First-principles data

formula & case & theory & remark & result \\
\hline
(001)-oriented SrRuO3/P4mm-BaTiO3/SrRuO3 heterostructure with RuO2-terminated electrodes under short-circuit boundary conditions & 17 cation planes thick, ending in BaO, cubic perovskite SrRuO3 strained to fit the film, abrupt single-domain model, with Pb in place of all the outermost cations at its top interface, at the top electrode & r²SCAN+rVV10 & this method missed its lab check; sensitive to spin; a band edge is near the Fermi level in r2SCAN+rVV10, so carriers may spill into the film; includes any change in the interface's bonding & change in electron barrier height on polarisation reversal (pointing away from the electrode minus towards it) 0.57 eV; ferroelectric modulation of the electron barrier height after scaling to a thick film (polarisation away from minus towards the electrode) 0.87 eV; effective screening length of the electrodes 0.112 Å \\
shorted thin-film capacitor of wurtzite-structured AlN(0001) with Ta-terminated TaC(111) as top and bottom electrodes & single-domain slab with 8 cation planes, TaC in the NaCl structure strained to fit it, atomically abrupt interfaces & PBEsol with a finer k-mesh on r²SCAN+rVV10 geometries & the same calculation in r2SCAN+rVV10 missed its lab check; includes any change in the interface's bonding & change in electron barrier height on polarisation reversal (pointing away from the electrode minus towards it) 0.78 eV \\
a shorted capacitor of tetragonal (P4mm) KNbO3 (001) between Au(001) electrodes & 17 cation planes thick, ending in NbO2, fcc Au strained to fit the film, abrupt single-domain model & LDA on r²SCAN+rVV10 geometries & the same calculation in r2SCAN+rVV10 missed its lab check; sensitive to the k-mesh; carriers spilled into the film in r2SCAN+rVV10, so barriers and fields reflect a pinned band edge, not the interface; includes any change in the interface's bonding & change in electron barrier height on polarisation reversal (pointing away from the electrode minus towards it) 0.04 eV \\
a shorted capacitor of wurtzite AlN (0001) between NbN(110) electrodes & 8 cation planes thick, rock-salt NbN strained to fit the film, abrupt single-domain model & PBEsol with a finer k-mesh on r²SCAN+rVV10 geometries & the same calculation in r2SCAN+rVV10 missed its lab check; includes any change in the interface's bonding & change in electron barrier height on polarisation reversal (pointing away from the electrode minus towards it) 0.65 eV \\
a shorted capacitor of wurtzite Al0.75Sc0.25N (0001) between Co(0001) electrodes & 8 cation planes thick, ordered alloy with zigzag chains of the rarer cation, hcp Co strained to fit the film, abrupt single-domain model & r²SCAN+rVV10 & this method missed its lab check; an electrode reconstructed; includes any change in the interface's bonding & change in electron barrier height on polarisation reversal (pointing away from the electrode minus towards it) -0.34 eV; ferroelectric modulation of the electron barrier height after scaling to a thick film (polarisation away from minus towards the electrode) -0.34 eV; effective screening length of the electrodes -0.013 Å \\
W/o-Hf0.5Zr0.5O2/W stack in short circuit ((001)-oriented Pca2_1 film, (110)-oriented metal) & 8 cation planes thick, ordered alloy, bcc W strained to fit the film, abrupt single-domain model, polarization counted from cubic fluorite, with 1/2 O added and 1/2 H added for each outermost cation at its top interface, at the top electrode & PBEsol on r²SCAN+rVV10 geometries & the same calculation in r2SCAN+rVV10 missed its lab check; includes any change in the interface's bonding & change in electron barrier height on polarisation reversal (pointing away from the electrode minus towards it) 0.01 eV \\
tetragonal P4mm PbZr0.5Ti0.5O3(001) ferroelectric capacitor with Al(001) electrodes under short-circuit boundary conditions & 17 cation planes thick, ending in PbO, ordered alloy, fcc Al strained to fit the film, abrupt single-domain model & PBEsol on r²SCAN+rVV10 geometries & the same calculation in r2SCAN+rVV10 missed its lab check; an electrode reconstructed; includes any change in the interface's bonding & change in electron barrier height on polarisation reversal (pointing away from the electrode minus towards it) 0.63 eV \\
Ru/o-ZrO2/Ru stack in short circuit ((111)-oriented Pca2_1 film, (0001)-oriented metal) & 6 cation layers, hexagonal close-packed Ru strained into lattice match with the film, sharp-interface monodomain model, P relative to Fm-3m fluorite & PBEsol with a finer k-mesh on r²SCAN+rVV10 geometries & the same calculation in r2SCAN+rVV10 missed its lab check; includes any change in the interface's bonding & change in electron barrier height on polarisation reversal (pointing away from the electrode minus towards it) -0.19 eV \\
Ru/o-Hf0.5Zr0.5O2/Ru stack in short circuit ((111)-oriented Pca2_1 film, (0001)-oriented metal) & 6 cation planes thick, ordered alloy, hcp Ru strained to fit the film, abrupt single-domain model, polarization counted from cubic fluorite, with Nb in place of all the outermost cations and 1/2 O added for each outermost cation at its top interface, at the bottom electrode & PBEsol with a finer k-mesh on r²SCAN+rVV10 geometries & the same calculation in r2SCAN+rVV10 missed its lab check; includes any change in the interface's bonding & change in electron barrier height on polarisation reversal (pointing away from the electrode minus towards it) -0.10 eV \\
(001)-oriented SrVO3/P4mm-PbTiO3/SrVO3 heterostructure with SrO-terminated electrodes under short-circuit boundary conditions & abrupt interfaces, cubic-phase perovskite SrVO3 strained to match a single-domain, TiO2-terminated film of 17 cation planes & r²SCAN+rVV10 & this method missed its lab check; sensitive to spin; carriers spilled into the film in r2SCAN+rVV10, so barriers and fields reflect a pinned band edge, not the interface; includes any change in the interface's bonding & change in electron barrier height on polarisation reversal (pointing away from the electrode minus towards it) 1.37 eV; ferroelectric modulation of the electron barrier height after scaling to a thick film (polarisation away from minus towards the electrode) 1.99 eV; effective screening length of the electrodes 0.096 Å \\
wurtzite Al0.67Sc0.33N(0001) film sandwiched between two Al(111) electrodes under short-circuit boundary conditions & 8 cation planes thick, ordered alloy with zigzag chains of the rarer cation, fcc Al strained to fit the film, abrupt single-domain model, with 1/3 O added for each outermost cation at its top interface, at the top electrode & PBEsol on r²SCAN+rVV10 geometries & the same calculation in r2SCAN+rVV10 missed its lab check; an electrode reconstructed; includes any change in the interface's bonding & change in electron barrier height on polarisation reversal (pointing away from the electrode minus towards it) 0.98 eV \\
Mo/o-ZrO2/Mo stack in short circuit ((001)-oriented Pca2_1 film, (110)-oriented metal) & single-domain ferroelectric 6 cation planes thick, misfit taken up by straining bcc Mo, abrupt interfaces, taking P = 0 for cubic fluorite & RPBE on r²SCAN+rVV10 geometries & the same calculation in r2SCAN+rVV10 missed its lab check; the film is so thin that its interfaces distort its middle; includes any change in the interface's bonding & change in electron barrier height on polarisation reversal (pointing away from the electrode minus towards it) 0.09 eV \\
a shorted capacitor of wurtzite Al0.67Sc0.33N (0001) between Ti-ended TiN(111) electrodes & 10 cation planes thick, ordered alloy with zigzag chains of the rarer cation, rock-salt TiN strained to fit the film, abrupt single-domain model & RPBE on r²SCAN+rVV10 geometries & the same calculation in r2SCAN+rVV10 missed its lab check; the electrode is strained by up to 5.6%; includes any change in the interface's bonding & change in electron barrier height on polarisation reversal (pointing away from the electrode minus towards it) -1.01 eV \\
a shorted capacitor of tetragonal (P4mm) PbTiO3 (001) between V(001) electrodes & 16 cation planes thick, ending in TiO2 below and PbO above, bcc V strained to fit the film, abrupt single-domain model, at the bottom electrode & r²SCAN+rVV10 & this method missed its lab check; the electrode is strained by up to 7.9%; carriers spilled into the film in r2SCAN+rVV10, so barriers and fields reflect a pinned band edge, not the interface; sensitive to the k-mesh; includes any change in the interface's bonding & change in electron barrier height on polarisation reversal (pointing away from the electrode minus towards it) 0.22 eV; ferroelectric modulation of the electron barrier height after scaling to a thick film (polarisation away from minus towards the electrode) 0.22 eV; effective screening length of the electrodes 0.011 Å \\
a shorted capacitor of tetragonal (P4mm) KNbO3 (001) between SrO-ended SrNbO3(001) electrodes & 17 cation planes thick, ending in NbO2, cubic perovskite SrNbO3 strained to fit the film, abrupt single-domain model & spin-polarized r²SCAN+rVV10 on geometries relaxed without spin & the same calculation in r2SCAN+rVV10 missed its lab check; sensitive to the k-mesh; carriers spilled into the film in r2SCAN+rVV10, so barriers and fields reflect a pinned band edge, not the interface; rough, as the potential in the film isn't linear; includes any change in the interface's bonding & change in electron barrier height on polarisation reversal (pointing away from the electrode minus towards it) -0.11 eV \\
tetragonal P4mm PbTiO3(001) ferroelectric capacitor with Pt(001) electrodes under short-circuit boundary conditions & 17 cation planes thick, ending in PbO, fcc Pt strained to fit the film, abrupt single-domain model, with Ca in place of all the outermost cations at its top interface, at the top electrode & RPBE on r²SCAN+rVV10 geometries & the same calculation in r2SCAN+rVV10 missed its lab check; carriers spilled into the film in r2SCAN+rVV10, so barriers and fields reflect a pinned band edge, not the interface; includes any change in the interface's bonding & change in electron barrier height on polarisation reversal (pointing away from the electrode minus towards it) 1.68 eV \\
short-circuited TiN(110)/Hf0.5Zr0.5O2(001)/TiN(110) capacitor with a ferroelectric Pca2_1 film & cation-ordered monodomain film of 8 cation layers, rocksalt TiN electrodes strained to the film lattice, sharp interfaces, P relative to cubic fluorite & LDA on r²SCAN+rVV10 geometries & the same calculation in r2SCAN+rVV10 missed its lab check; includes any change in the interface's bonding & change in electron barrier height on polarisation reversal (pointing away from the electrode minus towards it) 1.06 eV \\
tetragonal P4mm BaTiO3(001) ferroelectric capacitor with Pd(001) electrodes under short-circuit boundary conditions & 17 cation planes thick, ending in TiO2, fcc Pd strained to fit the film, abrupt single-domain model & spin-polarized r²SCAN+rVV10 on geometries relaxed without spin & the same calculation in r2SCAN+rVV10 missed its lab check; carriers spilled into the film in r2SCAN+rVV10, so barriers and fields reflect a pinned band edge, not the interface; includes any change in the interface's bonding & change in electron barrier height on polarisation reversal (pointing away from the electrode minus towards it) 0.65 eV \\
a shorted capacitor of wurtzite Al0.67Sc0.33N (0001) between Pt(111) electrodes & 8 cation planes thick, ordered alloy with zigzag chains of the rarer cation, fcc Pt strained to fit the film, abrupt single-domain model, with 1/3 N removed and 1/3 O added for each outermost cation at its top interface, at the top electrode & LDA on r²SCAN+rVV10 geometries & the same calculation in r2SCAN+rVV10 missed its lab check; includes any change in the interface's bonding & change in electron barrier height on polarisation reversal (pointing away from the electrode minus towards it) 0.53 eV \\
shorted capacitor of wurtzite Al0.67Sc0.33N (0001) on Pt(111) and under Ti-ended TiN(111) & 8 cation planes thick, ordered alloy with zigzag chains of the rarer cation, fcc Pt and rock-salt TiN strained to fit the film, abrupt single-domain model, at the bottom electrode & LDA on r²SCAN+rVV10 geometries & the same calculation in r2SCAN+rVV10 missed its lab check; the top electrode is strained by up to 5.6%; includes any change in the interface's bonding & change in electron barrier height on polarisation reversal (pointing away from the electrode minus towards it) -0.34 eV \\
shorted metal-insulator-metal capacitor with TiN(110) electrodes and a wurtzite AlN(0001) dielectric & single-domain slab with 8 cation planes, TiN in the NaCl structure strained to fit it, atomically abrupt interfaces & spin-polarized r²SCAN+rVV10 on geometries relaxed without spin & the same calculation in r2SCAN+rVV10 missed its lab check; the electrode is strained by up to 6.0%; includes any change in the interface's bonding & change in electron barrier height on polarisation reversal (pointing away from the electrode minus towards it) 1.55 eV \\
a shorted capacitor of polar (Pca21) Hf0.5Zr0.5O2 (001) between B-ended ZrB2(0001) electrodes & 8 cation planes thick, ordered alloy, AlB2-type ZrB2 strained to fit the film, abrupt single-domain model, polarization counted from cubic fluorite & TASK on r²SCAN+rVV10 geometries & the same calculation in r2SCAN+rVV10 missed its lab check; includes any change in the interface's bonding & change in electron barrier height on polarisation reversal (pointing away from the electrode minus towards it) -0.46 eV \\
Mo/o-Hf0.5Zr0.5O2/Mo stack in short circuit ((001)-oriented Pca2_1 film, (110)-oriented metal) & 8 cation planes thick, ordered alloy, bcc Mo strained to fit the film, abrupt single-domain model, polarization counted from cubic fluorite, with 1/6 O added for each outermost cation at its top interface, at the bottom electrode & TASK on r²SCAN+rVV10 geometries & the same calculation in r2SCAN+rVV10 missed its lab check; includes any change in the interface's bonding & change in electron barrier height on polarisation reversal (pointing away from the electrode minus towards it) 0.11 eV \\
(001)-oriented SrRuO3/P4mm-PbTiO3/SrRuO3 heterostructure with SrO-terminated electrodes under short-circuit boundary conditions & ferroelectric thickness 17 cation layers, TiO2 terminal planes, -3% strain along both in-plane axes, cubic perovskite SrRuO3 contacts strained to match the film, ideally abrupt interfaces, one domain & PBEsol with a finer k-mesh on r²SCAN+rVV10 geometries & the same calculation in r2SCAN+rVV10 missed its lab check; sensitive to spin; carriers spilled into the film in r2SCAN+rVV10, so barriers and fields reflect a pinned band edge, not the interface; includes any change in the interface's bonding & change in electron barrier height on polarisation reversal (pointing away from the electrode minus towards it) 2.25 eV \\